Relaxed structures from a DFT study of these cases:
- an N vacancy with added H near the interface of Si3N4 on the polar faces of GaN
- an N vacancy near the interface of Si3N4 on the polar faces of GaN

They can include metastable forms and reference structures, such as a clean host or a free molecule. Learned potentials proposed many of the starting structures, and made any amorphous part.

A periodic cell (Ga75H22N145Si50, charge +1, net moment 1 μB), relaxed in HSE06:
292
Lattice="11.4786 0 0 -0.4415 11.4701 0 -0.2932 -0.2245 23.9293" pbc="T T T"
H 7.246 10.317 0.019
N 10.155 1.223 0.446
N 0.02 6.621 0.537
N 9.177 4.394 0.677
N 6.986 1.958 0.819
N 3.83 2.706 0.833
N 0.755 3.556 0.83
N 6.119 4.973 0.754
N 2.152 8.852 0.839
N 10.528 9.627 0.793
N 4.296 11.082 0.773
N 1.675 0.422 0.871
N 3.044 5.768 0.888
N 8.293 7.348 0.924
N 5.249 8.073 0.89
N 7.412 10.401 1.009
Ga 8.734 2.487 1.242
Ga 10.124 7.83 1.338
Ga 9.225 10.965 1.319
Ga 6.519 0.264 1.445
Ga 3.369 0.894 1.448
Ga 0.394 1.674 1.358
Ga 5.681 3.165 1.398
Ga 10.943 4.864 1.402
Ga 7.834 5.546 1.437
Ga 4.744 6.254 1.404
Ga 1.77 7.024 1.358
Ga 0.827 10.173 1.398
Ga 2.572 4.072 1.459
Ga 6.983 8.613 1.539
Ga 3.904 9.334 1.487
N 0.343 1.73 3.342
N 8.791 2.485 3.27
N 10.957 4.817 3.33
N 10.088 7.83 3.313
N 9.214 10.919 3.31
N 6.524 0.183 3.403
N 3.464 0.935 3.405
N 5.64 3.246 3.364
N 2.558 3.99 3.407
N 7.86 5.524 3.36
N 4.804 6.308 3.38
N 1.68 7.084 3.353
N 6.983 8.609 3.448
N 3.894 9.357 3.41
N 0.794 10.109 3.38
Ga 7.003 1.985 3.945
Ga 1.671 0.441 3.982
Ga 10.084 1.22 3.995
Ga 3.889 2.722 4.019
Ga 0.793 3.496 3.991
Ga 9.201 4.249 3.963
Ga 6.084 5.013 4.002
Ga 3.013 5.796 3.965
Ga -0.061 6.583 3.989
Ga 8.317 7.313 3.962
Ga 5.212 8.075 4.043
Ga 2.11 8.855 4.02
Ga 10.515 9.624 3.983
Ga 7.447 10.418 4.001
Ga 4.335 11.149 4.052
N 7.001 1.974 5.926
N 9.207 4.255 5.923
N 6.089 5.012 5.948
N 3.005 5.799 5.942
N 8.275 7.305 5.907
N 1.675 0.438 5.965
N 10.09 1.193 5.967
N 3.887 2.731 5.974
N 0.799 3.497 5.954
N -0.076 6.559 5.955
N 5.208 8.088 5.984
N 2.118 8.87 5.976
N 10.509 9.584 5.986
N 7.455 10.402 5.961
N 4.339 11.151 6
Ga 7.856 5.512 6.53
Ga 10.028 7.787 6.508
Ga 6.981 8.62 6.547
Ga 6.557 0.198 6.594
Ga 3.439 0.955 6.614
Ga 0.375 1.718 6.621
Ga 8.757 2.47 6.575
Ga 5.66 3.224 6.579
Ga 2.568 4.015 6.589
Ga 10.967 4.767 6.575
Ga 4.771 6.29 6.581
Ga 1.704 7.083 6.574
Ga 3.885 9.367 6.606
Ga 0.798 10.137 6.633
Ga 9.214 10.883 6.629
N 8.762 2.489 8.532
N 5.666 3.226 8.533
N 10.983 4.806 8.536
N 7.857 5.521 8.472
N 4.785 6.291 8.535
N 1.705 7.113 8.526
N 7.01 8.63 8.5
N 3.898 9.359 8.55
N 6.567 0.184 8.56
N 3.467 0.976 8.572
N 0.392 1.736 8.601
N 2.575 4.028 8.554
N 0.849 10.187 8.607
N 9.245 10.887 8.6
Ga 9.2 4.287 9.124
Ga 8.247 7.292 9.069
Ga 5.227 8.082 9.136
H 10.453 8.216 9.093
Ga 10.089 1.239 9.205
Ga 6.994 1.974 9.186
Ga 3.903 2.757 9.214
Ga 0.843 3.511 9.246
Ga 6.102 4.997 9.153
Ga 3.021 5.802 9.197
Ga 0.024 6.54 9.179
Ga 2.144 8.883 9.238
Ga 7.463 10.398 9.207
Ga 4.334 11.145 9.176
Ga 1.743 0.48 9.291
Ga 10.64 9.848 9.454
N 9.208 4.346 11.042
N 8.389 7.394 10.968
N 10.068 1.255 11.141
N 6.154 4.994 11.098
N 3.01 5.817 11.139
N -0.058 6.643 11.062
N 5.263 8.05 11.067
N 4.292 11.097 11.112
N 6.999 1.969 11.152
N 3.907 2.774 11.167
N 0.835 3.541 11.234
N 2.153 8.848 11.189
N 7.449 10.403 11.17
N 1.737 0.446 11.267
N 10.58 9.807 11.428
Ga 6.485 0.164 11.722
Ga 8.775 2.573 11.699
Ga 10.963 4.865 11.667
Ga 7.89 5.632 11.7
Ga 4.808 6.255 11.707
Ga 10.112 7.932 11.735
Ga 7.017 8.592 11.691
Ga 5.677 3.226 11.781
Ga 1.692 7.068 11.829
Ga 3.949 9.287 11.754
Ga 3.51 0.979 11.864
Ga 0.362 1.722 11.852
Ga 2.614 4.063 11.927
Ga 9.121 11.04 11.939
Ga 0.972 10.136 12.069
H 3.757 1.124 13.445
H 0.218 1.522 13.392
N 8.952 2.956 13.547
N 6.118 0.02 13.553
N 10.807 5.2 13.586
N 8.099 5.777 13.608
N 5.024 6.092 13.597
N 9.999 7.812 13.622
N 6.994 8.263 13.571
N 1.401 7.142 13.738
N 4.069 8.675 13.736
N 2.953 4.284 13.798
N 5.583 3.134 13.868
N 9.035 0.007 13.95
H -0.009 4.535 14.016
N 1.591 9.824 13.976
H 6.55 3.388 14.094
Si 9.163 4.576 14.076
Si 8.407 7.413 14.148
H 4.278 9.605 14.128
Si 5.504 7.601 14.188
Si -0.215 6.837 14.268
Si 4.556 4.644 14.362
H 0.461 2.654 14.467
Si 2.396 8.339 14.489
H 9.331 10.986 14.508
Si 5.61 1.342 14.59
Si 6.965 11.192 14.632
Si 8.844 1.731 14.723
N 0.56 3.404 15.152
N 7.266 1.384 15.291
Si 2.182 3.913 15.273
Si 0.907 10.6 15.268
N 1.528 0.806 15.511
N 9.212 4.327 15.739
N 10.681 10.648 15.678
N 3.375 2.743 15.84
N 8.471 7.854 15.85
N 4.665 0.467 15.9
N 10.112 1.841 15.907
N 5.7 7.649 15.896
N 6.594 10.174 15.923
N -0.389 6.785 16.011
N 4.704 4.832 16.089
Si 10.623 3.463 16.172
N 2.812 8.038 16.169
Si -0.092 0.804 16.288
Si 3.029 1.182 16.279
H 9.044 5.106 16.361
N 1.951 5.257 16.401
Si 7.042 8.587 16.438
Si 9.806 7.579 16.898
Si 4.385 7.926 16.899
N 1.292 10.022 16.898
Si 5.276 10.865 16.919
Si 4.536 3.34 16.985
H 6.418 2.052 17.071
Si 3.445 5.394 17.205
Si 0.494 5.749 17.155
Si -0.361 10.194 17.301
N 4.25 9.575 17.518
N 11.071 4.214 17.612
Si 2.517 9.16 17.601
N 5.686 2.351 17.718
H 6.813 6.046 17.838
N 2.592 1.357 17.921
N 10.301 8.91 17.934
N -0.141 0.311 18.003
N 9.402 6.426 18.086
N 4.068 6.697 18.099
N 7.085 8.765 18.149
N 6.843 0.117 18.172
N 3.498 4.002 18.201
H 2.05 0.614 18.333
N 0.603 6.747 18.585
H 8.732 2.143 18.701
Si 7.931 5.987 18.795
Si 2.678 2.725 18.938
Si 7.368 10.358 18.877
N 9.656 2.206 19.117
Si 10.065 3.887 19.051
Si 5.897 1.273 19.152
N 8.358 4.423 19.338
N 2.114 8.84 19.331
Si 10.366 0.68 19.419
Si 10.569 6.509 19.374
N 8.978 10.669 19.493
Si 10.107 9.292 19.636
Si 6.503 8.119 19.714
Si 4.278 6.272 19.822
Si 1.604 7.261 19.935
N 4.98 -0.078 19.951
N 1.309 3.026 19.968
N 3.828 2.279 20.108
N 10.935 4.975 20.074
N 5.427 4.896 20.176
N 7.497 6.853 20.244
N 2.565 5.857 20.266
N 9.894 7.769 20.315
N 4.896 7.92 20.266
N 6.641 9.747 20.313
N 6.402 2.474 20.362
Si 7.11 4.042 20.433
N 2.141 0.313 20.497
Si 1.13 4.653 20.61
N -0.024 9.883 20.581
Si 1.72 10.057 20.571
Si 3.775 0.721 20.796
Si 4.899 3.355 20.754
Si 4.784 9.732 20.797
Si 1.133 1.593 21.048
N 10.993 0.927 21.135
H -0.381 10.695 21.098
N 0.693 7.354 21.546
Si 8.689 7.365 21.465
H 0.148 8.214 21.496
N 3.14 9.88 21.664
Si 7.262 10.081 21.912
N 8.371 0.268 22.147
N 7.359 4.296 22.171
N 0.772 4.82 22.32
N 8.197 8.731 22.324
N 4.511 3.623 22.409
N 9.541 6.016 22.357
N 5.531 10.139 22.398
H 7.564 0.818 22.458
N 4.072 0.929 22.471
Si 9.806 1.247 22.498
N 1.672 2.29 22.536
N 10.118 3.021 22.521
H 5.483 6.112 22.559
Si -0.173 6.224 22.634
Si 8.966 4.385 22.83
Si 5.779 4.713 22.93
Si 4.051 10.819 22.95
Si 3.422 2.395 23.04
Si 0.376 3.341 23.035
H 1.91 8.635 23.748
H 10.168 9.391 23.703
H 7.954 7.284 23.844
H 4.99 7.902 23.801

A periodic cell (Ga75H22N145Si50, charge -1, net moment 1 μB), relaxed in HSE06:
292
Lattice="11.4786 0 0 -0.4415 11.4701 0 -0.2932 -0.2245 23.9293" pbc="T T T"
H 7.308 10.269 0.027
N 10.167 1.214 0.447
N 0.033 6.616 0.526
N 9.182 4.389 0.672
N 7 1.945 0.804
N 3.843 2.697 0.832
N 0.769 3.549 0.822
N 6.137 4.963 0.756
N 2.171 8.849 0.836
N 10.546 9.621 0.794
N 4.308 11.074 0.772
N 1.69 0.409 0.858
N 3.066 5.76 0.858
N 8.31 7.343 0.923
N 5.274 8.067 0.899
N 7.435 10.384 1.018
Ga 8.743 2.48 1.258
Ga 6.54 0.249 1.448
Ga 0.411 1.663 1.363
Ga 5.698 3.154 1.408
Ga 10.953 4.854 1.4
Ga 4.759 6.248 1.415
Ga 1.793 7.016 1.352
Ga 10.139 7.826 1.355
Ga 0.841 10.164 1.419
Ga 9.247 10.951 1.351
Ga 3.378 0.884 1.459
Ga 2.589 4.072 1.46
Ga 7.851 5.548 1.457
Ga 3.923 9.324 1.498
Ga 7.009 8.597 1.576
N 0.362 1.718 3.335
N 8.805 2.477 3.268
N 10.971 4.798 3.309
N 1.71 7.076 3.326
N 10.116 7.818 3.305
N 9.237 10.904 3.326
N 6.542 0.173 3.4
N 3.477 0.926 3.407
N 5.66 3.24 3.363
N 2.577 3.983 3.397
N 7.883 5.529 3.371
N 4.826 6.3 3.377
N 3.918 9.348 3.413
N 0.805 10.097 3.387
N 7.016 8.592 3.473
Ga 1.683 0.425 4.004
Ga 10.102 1.211 4.006
Ga 7.019 1.975 3.962
Ga 3.906 2.715 4.027
Ga 0.809 3.487 3.993
Ga 9.218 4.247 3.977
Ga 6.111 5.012 4.019
Ga 3.033 5.79 3.976
Ga -0.035 6.567 3.988
Ga 8.373 7.311 4.039
Ga 2.127 8.842 4.03
Ga 10.531 9.589 4.044
Ga 7.466 10.406 4.027
Ga 5.24 8.065 4.065
Ga 4.352 11.139 4.064
N 7.012 1.968 5.93
N 0.826 3.47 5.942
N 9.22 4.25 5.921
N 3.045 5.784 5.932
N -0.009 6.502 5.887
N 1.687 0.422 5.973
N 10.103 1.194 5.963
N 3.907 2.721 5.972
N 6.118 5.011 5.953
N 8.365 7.314 5.964
N 5.237 8.083 5.994
N 2.135 8.862 5.972
N 10.517 9.551 6.017
N 7.466 10.398 5.972
N 4.352 11.145 6.003
Ga 6.571 0.19 6.611
Ga 3.447 0.946 6.623
Ga 0.388 1.707 6.633
Ga 8.771 2.474 6.585
Ga 5.677 3.228 6.59
Ga 2.584 4.01 6.591
Ga 10.996 4.755 6.573
Ga 7.888 5.536 6.566
Ga 4.795 6.285 6.6
Ga 1.724 7.062 6.576
Ga 7.029 8.6 6.584
Ga 3.898 9.355 6.619
Ga 9.236 10.872 6.641
Ga 0.79 10.112 6.655
Ga 10.168 7.709 6.802
N 8.749 2.519 8.533
N 5.659 3.23 8.54
N 2.583 4.023 8.548
N 10.995 4.78 8.521
N 7.838 5.539 8.496
N 4.791 6.289 8.546
N 1.76 7.093 8.513
N 6.964 8.652 8.523
N 6.556 0.198 8.571
N 3.46 0.977 8.578
N 0.398 1.744 8.607
N 3.878 9.369 8.557
N 0.82 10.191 8.626
N 9.22 10.973 8.59
Ga -0.137 6.726 8.931
Ga 9.203 4.328 9.107
Ga 8.326 7.361 9.083
Ga 5.218 8.089 9.137
Ga 10.082 1.278 9.198
Ga 6.993 1.986 9.185
Ga 3.897 2.76 9.21
Ga 0.832 3.543 9.227
Ga 6.113 5.01 9.157
Ga 3.009 5.807 9.189
Ga 2.111 8.866 9.219
Ga 7.468 10.403 9.201
Ga 4.326 11.145 9.175
Ga 1.729 0.479 9.297
H 9.712 8.515 9.4
Ga 10.578 9.844 9.456
N -0.117 6.714 10.935
N 9.179 4.366 11.038
N 8.308 7.379 11.04
N 10.057 1.286 11.142
N 6.118 4.998 11.111
N 2.98 5.834 11.139
N 5.23 8.063 11.078
N 4.279 11.111 11.118
N 6.986 1.979 11.157
N 3.888 2.787 11.171
N 0.814 3.577 11.225
N 2.126 8.878 11.184
N 7.443 10.415 11.177
N 1.733 0.48 11.288
N 10.574 9.864 11.493
Ga 10.94 4.943 11.574
Ga 6.481 0.169 11.711
Ga 8.766 2.599 11.688
Ga 7.851 5.64 11.707
Ga 4.776 6.269 11.701
Ga 10.063 7.97 11.69
Ga 6.987 8.602 11.696
Ga 3.918 9.296 11.739
Ga 0.346 1.761 11.843
Ga 5.661 3.237 11.77
Ga 1.621 7.093 11.752
Ga 3.508 0.998 11.853
Ga 2.587 4.088 11.911
Ga 9.117 11.065 11.933
Ga 0.942 10.162 12.065
H 0.203 1.567 13.388
N 6.101 0.009 13.546
H 3.842 1.167 13.459
N 8.929 2.965 13.548
N 10.787 5.22 13.54
N 8.064 5.777 13.63
N 4.999 6.103 13.601
N 9.973 7.818 13.607
N 6.967 8.285 13.594
N 1.373 7.154 13.703
N 4.047 8.677 13.741
N 2.941 4.281 13.795
N 5.566 3.144 13.866
H -0.016 4.554 13.934
N 9.007 0.029 13.962
N 1.588 9.836 13.986
H 6.535 3.391 14.094
Si 9.152 4.588 14.054
Si 8.386 7.418 14.132
H 4.252 9.611 14.124
Si -0.24 6.849 14.235
Si 5.483 7.61 14.185
H 0.437 2.676 14.438
Si 4.543 4.649 14.35
Si 5.557 1.338 14.55
Si 2.374 8.337 14.467
H 9.306 11.001 14.503
Si 6.94 11.203 14.629
Si 8.81 1.742 14.719
N 0.545 3.412 15.141
N 7.225 1.394 15.282
Si 2.166 3.914 15.26
Si 0.892 10.604 15.268
N 1.507 0.812 15.514
N 9.213 4.345 15.723
N 10.665 10.652 15.681
N 3.354 2.741 15.842
N 8.457 7.86 15.846
N 4.637 0.459 15.898
N 10.087 1.85 15.909
N 5.682 7.648 15.9
N 6.575 10.18 15.924
N -0.4 6.791 15.996
N 4.691 4.828 16.086
Si 10.611 3.472 16.153
N 2.791 8.038 16.164
Si -0.115 0.812 16.279
Si 3.01 1.179 16.277
H 9.052 5.131 16.336
N 1.94 5.255 16.398
Si 7.026 8.59 16.424
Si 9.795 7.584 16.882
Si 4.364 7.926 16.891
N 1.278 10.033 16.906
Si 5.255 10.865 16.909
H 6.387 2.035 17.045
Si 4.521 3.336 16.974
Si 0.481 5.756 17.137
Si 3.434 5.39 17.198
Si -0.376 10.203 17.3
N 4.233 9.573 17.518
N 11.06 4.216 17.601
Si 2.5 9.158 17.591
N 5.671 2.344 17.708
H 6.804 6.049 17.831
N 2.583 1.353 17.924
N 10.291 8.914 17.93
N -0.157 0.319 18.002
N 9.394 6.433 18.078
N 4.053 6.695 18.094
N 7.075 8.767 18.142
N 6.834 0.116 18.168
N 3.49 3.999 18.199
H 2.035 0.613 18.333
N 0.595 6.747 18.575
H 8.733 2.142 18.679
Si 7.925 5.99 18.784
Si 2.67 2.724 18.936
Si 7.357 10.358 18.869
Si 10.057 3.889 19.037
Si 5.892 1.273 19.142
N 9.644 2.208 19.122
N 8.35 4.425 19.326
N 2.105 8.837 19.327
Si 10.357 0.683 19.42
Si 10.561 6.511 19.363
N 8.968 10.67 19.493
Si 10.099 9.293 19.63
Si 6.497 8.12 19.706
Si 4.269 6.271 19.812
N 4.973 -0.074 19.945
Si 1.595 7.258 19.926
N 1.296 3.022 19.961
N 3.812 2.284 20.116
N 10.926 4.975 20.064
N 5.419 4.897 20.169
N 7.492 6.853 20.236
N 6.393 2.476 20.349
N 2.556 5.853 20.259
N 9.888 7.768 20.309
N 4.891 7.918 20.26
N 6.633 9.748 20.307
Si 7.105 4.043 20.426
N 2.136 0.31 20.497
Si 1.118 4.65 20.603
N -0.032 9.883 20.576
Si 1.715 10.053 20.567
Si 3.769 0.721 20.795
Si 4.893 3.356 20.751
Si 4.777 9.733 20.792
Si 1.129 1.591 21.046
N 10.988 0.924 21.134
H -0.387 10.696 21.091
N 0.688 7.35 21.537
Si 8.685 7.361 21.46
H 0.142 8.209 21.49
N 3.136 9.878 21.659
Si 7.254 10.082 21.908
N 8.368 0.265 22.155
N 7.362 4.291 22.162
N 0.766 4.816 22.31
N 9.539 6.013 22.349
N 8.189 8.729 22.31
N 4.519 3.617 22.409
N 5.526 10.136 22.39
H 7.574 0.8 22.521
N 4.073 0.923 22.468
Si 9.808 1.239 22.512
N 1.678 2.289 22.528
N 10.122 3.016 22.519
H 5.489 6.099 22.559
Si -0.173 6.221 22.637
Si 8.967 4.38 22.831
Si 5.787 4.703 22.939
Si 3.429 2.389 23.043
Si 0.38 3.337 23.035
Si 4.051 10.815 22.953
H 1.928 8.646 23.746
H 10.189 9.394 23.705
H 7.962 7.277 23.845
H 5.026 7.901 23.812

A periodic cell (Ga75H22N145Si50), relaxed in HSE06:
292
Lattice="11.4786 0 0 -0.4415 11.4701 0 -0.2932 -0.2245 23.9293" pbc="T T T"
H 7.27 10.306 0.02
N 10.15 1.218 0.447
N 0.014 6.619 0.534
N 9.17 4.391 0.675
N 6.981 1.952 0.811
N 3.824 2.702 0.832
N 0.75 3.554 0.829
N 6.113 4.969 0.753
N 2.144 8.85 0.847
N 10.524 9.624 0.796
N 4.29 11.078 0.771
N 1.669 0.414 0.87
N 3.036 5.767 0.881
N 8.287 7.345 0.92
N 5.244 8.07 0.891
N 7.413 10.396 1.012
Ga 8.728 2.482 1.25
Ga 10.117 7.828 1.348
Ga 9.226 10.957 1.341
Ga 6.517 0.257 1.448
Ga 0.39 1.67 1.363
Ga 5.677 3.159 1.401
Ga 10.937 4.862 1.407
Ga 7.829 5.545 1.442
Ga 4.735 6.252 1.409
Ga 1.761 7.02 1.369
Ga 0.817 10.169 1.418
Ga 3.361 0.889 1.453
Ga 2.567 4.072 1.462
Ga 6.98 8.607 1.548
Ga 3.897 9.329 1.493
N 0.338 1.725 3.342
N 8.787 2.475 3.27
N 10.95 4.813 3.328
N 10.082 7.822 3.307
N 9.216 10.906 3.324
N 6.52 0.175 3.402
N 3.457 0.929 3.406
N 5.635 3.239 3.361
N 2.552 3.987 3.405
N 7.853 5.518 3.358
N 4.795 6.304 3.379
N 1.667 7.079 3.356
N 3.887 9.352 3.412
N 0.78 10.102 3.393
N 6.979 8.602 3.45
Ga 1.663 0.433 3.994
Ga 10.081 1.209 4.005
Ga 6.997 1.977 3.952
Ga 3.883 2.718 4.023
Ga 0.785 3.493 3.995
Ga 9.195 4.244 3.967
Ga 6.078 5.01 4.004
Ga 3.002 5.794 3.975
Ga -0.08 6.583 4.015
Ga 8.321 7.307 3.986
Ga 2.102 8.849 4.032
Ga 10.507 9.595 4.032
Ga 7.445 10.409 4.013
Ga 5.21 8.071 4.05
Ga 4.33 11.143 4.058
N 6.994 1.966 5.926
N 9.198 4.242 5.918
N 6.075 5.005 5.943
N 2.994 5.798 5.944
N 8.271 7.291 5.902
N 1.67 0.432 5.969
N 10.088 1.181 5.973
N 3.881 2.727 5.973
N 0.795 3.487 5.951
N -0.094 6.548 5.955
N 5.202 8.085 5.985
N 2.111 8.867 5.981
N 10.498 9.541 6.022
N 7.455 10.396 5.967
N 4.335 11.146 6.003
Ga 7.845 5.507 6.531
Ga 6.557 0.188 6.601
Ga 3.434 0.951 6.618
Ga 0.372 1.713 6.63
Ga 8.753 2.461 6.577
Ga 5.654 3.221 6.583
Ga 2.56 4.014 6.592
Ga 10.962 4.76 6.577
Ga 4.761 6.288 6.585
Ga 1.676 7.078 6.578
Ga 6.987 8.604 6.553
Ga 3.878 9.36 6.615
Ga 0.78 10.128 6.649
Ga 9.223 10.861 6.645
Ga 9.999 7.73 6.716
N 8.755 2.482 8.53
N 5.664 3.23 8.534
N 10.979 4.777 8.532
N 7.84 5.51 8.467
N 4.766 6.293 8.534
N 1.661 7.121 8.527
N 7.031 8.615 8.5
N 6.57 0.178 8.565
N 3.48 0.99 8.574
N 0.394 1.739 8.607
N 2.57 4.034 8.553
N 3.899 9.353 8.556
N 0.868 10.226 8.615
N 9.254 10.895 8.616
Ga 8.417 7.306 8.963
Ga 9.188 4.288 9.107
Ga 6.105 5.013 9.144
Ga -0.098 6.598 9.111
Ga 5.254 8.077 9.126
Ga 10.086 1.247 9.207
Ga 6.989 1.973 9.183
Ga 3.905 2.773 9.211
Ga 0.833 3.524 9.242
Ga 2.988 5.821 9.189
Ga 2.127 8.886 9.234
Ga 7.475 10.383 9.204
Ga 4.335 11.142 9.173
Ga 1.758 0.502 9.296
H 10.614 8.354 9.451
Ga 10.668 9.912 9.514
N 8.413 7.415 10.924
N 9.205 4.354 11.031
N -0.07 6.65 11.035
N 10.067 1.278 11.145
N 6.157 5.011 11.092
N 3.004 5.832 11.134
N 5.266 8.058 11.062
N 4.292 11.106 11.111
N 6.995 1.976 11.151
N 3.911 2.793 11.168
N 0.835 3.553 11.234
N 2.145 8.867 11.191
N 7.458 10.414 11.172
N 1.754 0.474 11.282
N 10.591 9.878 11.514
Ga 10.96 4.887 11.641
Ga 6.491 0.165 11.714
Ga 8.771 2.591 11.691
Ga 7.904 5.666 11.66
Ga 4.806 6.265 11.693
Ga 10.122 7.972 11.71
Ga 7.036 8.588 11.658
Ga 3.948 9.289 11.737
Ga 5.685 3.247 11.771
Ga 1.67 7.081 11.8
Ga 3.527 1 11.856
Ga 0.361 1.739 11.852
Ga 2.608 4.08 11.917
Ga 9.12 11.068 11.961
Ga 0.977 10.165 12.089
H 0.212 1.541 13.394
N 6.112 0.018 13.546
H 3.825 1.161 13.452
N 8.94 2.966 13.544
N 10.803 5.208 13.573
N 8.096 5.79 13.585
N 5.016 6.1 13.59
N 9.998 7.821 13.611
N 6.993 8.271 13.554
N 1.395 7.154 13.725
N 4.067 8.679 13.73
N 2.947 4.288 13.795
N 5.577 3.148 13.862
N 9.02 0.027 13.962
H -0.012 4.544 13.995
N 1.605 9.839 13.988
H 6.544 3.397 14.095
Si 9.156 4.589 14.056
Si 8.407 7.423 14.127
H 4.276 9.612 14.114
Si 5.505 7.609 14.171
Si -0.221 6.847 14.251
Si 4.551 4.653 14.351
H 0.451 2.664 14.455
Si 2.395 8.343 14.478
H 9.318 11.003 14.512
Si 5.577 1.345 14.561
Si 6.951 11.207 14.632
Si 8.823 1.746 14.722
N 0.553 3.408 15.149
N 7.24 1.398 15.284
Si 2.175 3.918 15.265
Si 0.903 10.605 15.272
N 1.517 0.813 15.513
N 9.206 4.343 15.724
N 10.675 10.653 15.679
N 3.365 2.745 15.838
N 8.466 7.861 15.839
N 4.65 0.465 15.896
N 10.097 1.85 15.908
N 5.696 7.655 15.885
N 6.587 10.182 15.92
N -0.394 6.791 16.002
N 4.697 4.835 16.084
Si 10.612 3.474 16.159
N 2.807 8.041 16.164
Si -0.105 0.813 16.283
Si 3.02 1.185 16.277
H 9.042 5.123 16.344
N 1.944 5.259 16.398
Si 7.037 8.593 16.426
Si 9.8 7.585 16.886
Si 4.381 7.929 16.888
N 1.286 10.029 16.904
Si 5.265 10.869 16.911
Si 4.528 3.343 16.977
H 6.399 2.045 17.054
Si 0.485 5.756 17.146
Si 3.439 5.396 17.199
Si -0.368 10.202 17.3
N 4.245 9.576 17.515
N 11.059 4.219 17.604
Si 2.512 9.159 17.595
N 5.677 2.351 17.711
H 6.805 6.049 17.83
N 2.586 1.36 17.921
N 10.294 8.914 17.929
N -0.151 0.318 18.002
N 9.394 6.433 18.078
N 4.064 6.7 18.092
N 7.079 8.768 18.141
N 6.837 0.12 18.168
N 3.493 4.004 18.197
H 2.043 0.617 18.331
N 0.596 6.749 18.58
H 8.728 2.145 18.688
Si 7.924 5.991 18.785
Si 2.671 2.73 18.935
Si 7.36 10.361 18.87
Si 10.056 3.89 19.042
Si 5.892 1.276 19.145
N 9.645 2.209 19.117
N 8.349 4.427 19.33
N 2.109 8.84 19.328
Si 10.357 0.684 19.418
Si 10.56 6.513 19.366
N 8.97 10.672 19.49
Si 10.099 9.294 19.63
Si 6.496 8.122 19.706
Si 4.271 6.275 19.815
N 4.972 -0.073 19.946
Si 1.595 7.261 19.931
N 1.299 3.027 19.963
N 3.815 2.285 20.111
N 10.926 4.977 20.067
N 5.419 4.899 20.172
N 7.49 6.856 20.236
N 2.557 5.858 20.261
N 9.886 7.77 20.31
N 4.89 7.922 20.261
N 6.633 9.75 20.307
N 6.393 2.478 20.355
Si 7.102 4.046 20.428
N 2.134 0.314 20.495
Si 1.118 4.654 20.607
N -0.031 9.884 20.575
Si 1.714 10.058 20.566
Si 3.768 0.724 20.793
Si 4.891 3.358 20.752
Si 4.776 9.736 20.792
Si 1.125 1.595 21.045
N 10.985 0.927 21.133
H -0.388 10.697 21.091
N 0.685 7.353 21.542
Si 8.682 7.364 21.46
H 0.14 8.213 21.493
N 3.134 9.882 21.659
Si 7.253 10.083 21.907
N 8.363 0.268 22.148
N 7.353 4.296 22.167
N 0.762 4.819 22.315
N 8.188 8.732 22.314
N 4.506 3.622 22.408
N 9.534 6.015 22.352
N 5.523 10.141 22.392
H 7.562 0.811 22.484
N 4.065 0.928 22.469
Si 9.8 1.244 22.505
N 1.666 2.291 22.532
N 10.112 3.019 22.52
H 5.476 6.108 22.558
Si -0.18 6.224 22.637
Si 8.959 4.384 22.831
Si 5.773 4.71 22.933
Si 4.045 10.818 22.95
Si 3.416 2.394 23.04
Si 0.369 3.34 23.036
H 10.168 9.394 23.707
H 7.947 7.279 23.84
H 4.986 7.9 23.803
H 1.896 8.635 23.756
